Calculated properties

| Compound | Symmetry | Case | Theory | Remark | Result |
|---|---|---|---|---|---|
| TiO2 | I41/amd | anatase structure, in tension along [110], other stresses relaxed | DFT-r2SCAN | - | elastic strain energy per atom under a tensile strain of 1% 0.7 meV atom⁻¹; elastic strain energy per atom under a tensile strain of 2.5% 4.1 meV atom⁻¹; elastic strain energy per atom under a tensile strain of 5% 16.0 meV atom⁻¹ |
| V | Im-3m | in tension along [111], other stresses relaxed | DFT-r2SCAN | - | elastic strain energy per atom under a tensile strain of 7.5% 14.2 meV atom⁻¹; elastic strain energy per atom under a tensile strain of 10% 22.8 meV atom⁻¹; elastic strain energy per atom under a tensile strain of 12.5% 36.6 meV atom⁻¹; elastic strain energy per atom under a tensile strain of 15% 56.8 meV atom⁻¹; elastic strain energy per atom under a tensile strain of 17.5% 83.5 meV atom⁻¹; elastic strain energy per atom under a tensile strain of 20% 116.3 meV atom⁻¹ |
| WC (tungsten monocarbide) | #187 | WC-type crystal, [10-10] compressive loading, cell otherwise free to relax | DFT-r2SCAN | past the first instability in r2SCAN | strain energy at 16% compressive strain 648.9 meV atom⁻¹; strain energy at 17% compressive strain 727.4 meV atom⁻¹; strain energy at 18% compressive strain 802.3 meV atom⁻¹ |
| KTaO3 (potassium metatantalate) | #221 | cubic perovskite, uniaxial tensile stress along [110], all other stress components zero | DFT-r2SCAN | run without spin, though a magnetic state lies lower at the highest stress; past the first instability in r2SCAN | elastic strain energy per atom under a tensile strain of 15% 235.2 meV atom⁻¹; elastic strain energy per atom under a tensile strain of 17.5% 312.3 meV atom⁻¹; elastic strain energy per atom under a tensile strain of 20% 397.6 meV atom⁻¹; elastic strain energy per atom under a tensile strain of 22.5% 490.1 meV atom⁻¹; elastic strain energy per atom under a tensile strain of 25% 588.7 meV atom⁻¹; elastic strain energy per atom under a tensile strain of 27.5% 692.5 meV atom⁻¹ |